| compound | symmetry | case | method | result |
|---|---|---|---|---|
| cubic Cs$_2$BaCdF$_6$ | Fm$\bar{3}$m | treated as non-magnetic | DFT (r2SCAN) | volume 21.4 Å³ per atom |
| triclinic Li$_7$Cu$_2$Cl$_{11}$ | P$\bar{1}$ | - | DFT (r2SCAN) | volume 19.5 Å³ per atom |
| tetragonal H$_2$Si$_3$O$_6$ | P4$_3$2$_1$2 | - | DFT (r2SCAN) | energy of formation -2.40 eV per atom |
| LuMo2Si2 | I4/mmm | - | DFT (PBE) | volume 17.2 Å³ per atom |